First-principles data

hybrid DFT (HSE06) predicts that As migration by the interstitial mechanism in GeO2 [P42/mnm] (rutile, charge +5) has a migration barrier Em in the [1 0 0] direction of 1.46 eV.
DFT (r2SCAN) predicts that rock-salt baria(110) surface [Fm-3m, cubic] (top layer half a plane of BaO, then BaO) has a perpendicular relaxation of the outermost barium atoms away from the slab's central plane of -0.22 Å and a perpendicular relaxation of the outermost oxygen atoms away from the slab's central plane of -0.41 Å.